DFT results

Task: estimate the r2SCAN result for the recoil ejection of HfF4 from the surface of initially bare monoclinic HfO2(-111), then modified (O replaced by 2 F: 5.3 per nm²) (kick along the outward normal to the group HfF4 as a whole with ligands that it shared with its neighbours, which has 3 Hf-O, 1 Hf-F and 4 F-Hf bonds to the surface and whose Hf lies 1.86 Å below the highest atom, 1.31 nm² cell at 0 K) (remark: not checked against measurements).
Answer: neutral HfF₄ removal energy at frozen geometry 15.97 eV